At the rev-vdW-DF2 level, the surface reaction CF2C(O)CC(CF2)O* → CF2C(O)CC(CF)O* + F* over η2-CuAl(001) (Al/Cu termination, b < c < a setting) (remark: not checked against measurements) shows a reaction energy (each species adsorbed separately) of -1.55 eV.
According to r2SCAN+rVV10 with HSE06 band edges, Pt on Ga's site in GaAlSb2 (P-4m2) (an ordered alloy, in the growth that favours it most, with chemical potentials relative to the elements of -1.91 eV for Pt and -0.41 eV for Ga) (remark: the defect may not keep this charge in a larger cell; not checked against measurements) has a formation energy with Fermi level at valence band top (charge -3) of 6.11 eV.
At the ωB97M-V/C-PCM//B3LYP-D4 level, the rupture of the Si–N linkage of Si(NHSiH3)(OH)2-NHSiH3, a molecular model of silicon nitride, by F⁻ together with NH4⁺ in aqueous medium (3 further explicit waters, etchant at 1 mol/L, its parts already together, associative path) (remark: this method missed its lab check; ωB97M-V's Si-N barriers are far below those from measured etch rates) shows a Gibbs energy barrier at 25 °C (largest rise from the reactants or any minimum reached first) of 47.8 kJ/mol and a log10 of the Eyring rate per bond in s⁻¹ (25 °C, 1 mol/L of preassociated etchant) of 4.4.
According to r2SCAN+rVV10, a polar Pca2_1 Hf0.5Zr0.5O2(001) slab between the Ti faces of two TiN(111) electrodes shorted together (8 cation planes thick, ordered alloy, rock-salt TiN strained to fit the film, abrupt single-domain model, polarization counted from cubic fluorite, polarized from bottom to top, with one added H atom between cation planes 7 and 8 from the bottom, one per 79 Å², neutral cell) (remark: not checked against measurements; the film became distorted at an interface) has a formation energy of the added H (relative to H2 at 0 K, uncorrected) of 0.02 eV, a number of electrons that the defect gives the bottom electrode's own atoms (Bader) of -0.03, a number of electrons that the defect gives the top electrode's own atoms (Bader) of -0.13 and a Bader charge of the added H of -0.52 e.
According to PBEsol ΔSCF on HSE06 geometries, an O atom (bonded to 3 Zr at 2.06 to 2.13 Å; 3.1 Å from the defect's centre; 5.5 Å into the amorphous Hf0.5Zr0.5O2 from the interface) at interstitial H (charge -2; spin moment 1 μB; 4.5 Å into the amorphous Hf0.5Zr0.5O2 from the interface) in a stack of bilayer of a-Hf0.5Zr0.5O2 on top of a-SiO2 (remark: atoms' shifts narrowly missed their lab check; one small model of the interface; includes a wider rearrangement of the stack) has an initial-state part of the O 1s shift (relative to the same atom without the defect) of -0.10 eV and a final-state (screening) part of the O 1s shift (relative to the same atom without the defect) of 0.01 eV.
At the HISS level, a Si vacancy near the interface of SiO2 on 4H-SiC(1-100) (3.8 Å into the 4H-SiC from interface 2, at a site bonded to 4 C) (remark: one site in one model; shallow levels aren't counted; the defect moves or rebonds away from this site) shows a stable charge with the Fermi level at the VBM of 4H-SiC of 2 e and a stable charge with the Fermi level at the CBM of 4H-SiC of -3 e.
At the HSE06 (partly with r2SCAN force constants) + T-matrix level, Li_C in 4H-SiC (4H polytype, quasi-cubic (k) C site, charge +3, Li relaxed off the site, like an interstitial beside a vacancy) (remark: not checked against measurements; the defect's scattering is probably a little low; a charged defect's resonance can depend on the cell's size; from a small supercell, whose images affect the defect strongly) shows a lowest resonant phonon-scattering frequency (sharp or broad, from the scattering phase shifts) of 3.3 THz.
According to HSE, the (Al_Si–Al_Si) defect complex in sinoite (Si2N2O) (charge +1, spin 3/2, about C1 symmetry, nucleus: O with 2 Si at 1.61 to 1.65 Å, 4.16 Å from the atom with the most spin) has a principal ¹⁷O hyperfine value (smallest in size) of -2.05 MHz, a principal ¹⁷O hyperfine value (middle in size) of -2.09 MHz, a principal ¹⁷O hyperfine value (largest in size) of -7.81 MHz and a core-polarization part of the isotropic ¹⁷O hyperfine coupling of 1.45 MHz.